{"compound": "MgTeO4", "space_group": "P2/c", "system": "at 300 K", "method": "r2SCAN meta-GGA", "κ_L along a [W/m-K]": 12, "b-axis lattice thermal conductivity [W/m-K]": 10, "c-axis lattice thermal conductivity [W/m-K]": 16}